Computed values

Crystal & Space group & Case & Functional & Remark & Highest zone-center phonon frequency [cm-1] \\
\hline
AlNb2C & R3m & - & hybrid DFT (HSE06) & without LO-TO splitting & 661 \\
L12 Al3Ti & - & sheared by +4.5% between the [110] and [001] axes & EAM (force field) & without LO-TO splitting & 414 \\
PtSn2Se6 & P-31m & under biaxial strain of +1.5% in the (0001) plane & rVV10 & without LO-TO splitting & 206 \\
Sn2ZrS2Se4 & P3m1 & uniaxial strain ∥ [0001]: +1.2% & HSE06+D3(BJ) & without LO-TO splitting & 340 \\
Al2CdO4 & Pnma & - & DFT (PBEsol) & without LO-TO splitting & 739 \\
AlGa4P5 & I-4 & - & DFT (PBEsol) & without LO-TO splitting & 429 \\
CdFrCl3 & Pm-3m & sheared by +1.5% between the [110] and [001] axes & DFT (PBEsol) & without LO-TO splitting & 229 \\
Pt4Ti3 & I4/mmm & uniaxial strain ∥ [100]: -1.6% & DFT (PBEsol) & without LO-TO splitting & 268 \\
InCa4 & I4/m & - & DFT-LDA & without LO-TO splitting & 173 \\
Sn3Si7 & I-4m2 & at 0.5 gigapascals & DFT (PBEsol) & without LO-TO splitting & 465 \\
CaCd2Zn2Te5 & R3m & -1.5% uniaxial strain along [0001] & DFT (PBEsol) & without LO-TO splitting & 233 \\
Hf3BN2 & Immm & under biaxial strain of -0.75% in the (001) plane & DFT (r2SCAN) & without LO-TO splitting & 678 \\